First-principles data

Crystal & Case & Method & Remark & Initial-state Bader charge of Ru (no core hole) [e] & Bader charge on Ru in the core-hole state, including the charge of the hole [e] \\
\hline
O-precovered Ru(0001) (0.25 ML, hcp sites, 2×2) & surface Ru atom (bonded to H and 9 Ru, and to Si of the adsorbate; 1.2 Å below the adsorbate-free surface's top heavy atom; one of 2 alike) beside reacted SiH3 (split into SiH2 (on O and Ru) and H (on Ru)), adsorbed at a surface density of 0.99 × 10¹⁴ per cm² & r2SCAN on r2SCAN+rVV10 geometries & other products may be lower & -0.05 & -0.34 \\